DFT results

r2SCAN+rVV10 gives C₈H₂₀S₂Si₂ (P1̄, no. 2) a mean Bader charge on silicon atoms of 2.91 e, a mean Bader charge on carbon atoms of -0.81 e, a mean Bader charge on hydrogen atoms of 0.04 e and a mean Bader charge on sulfur atoms of -0.03 e.

r2SCAN+rVV10 predicts that Ca2N (P-3m1) has a DOS at EF of 0.25 per eV per atom.

r2SCAN+rVV10 predicts that the 119Sn nuclear gamma resonance (NGR) spectrum of SrSnSe₂ (P4/mmm, no. 123) has an isomer shift at Sn nuclei (CaSnO₃ or SnO₂ standard) of 3.74 mm/s, a Mössbauer quadrupole splitting of tin of 0.01 mm/s, a Vzz(Sn) of -0.14 ×10²¹ V/m² and a Sn quadrupolar asymmetry parameter ηQ of 0.00.

r2SCAN+rVV10 gives BaIrSb (P2₁3, no. 198) a DOS(EF) (with SOC) of 0.23 per eV per atom.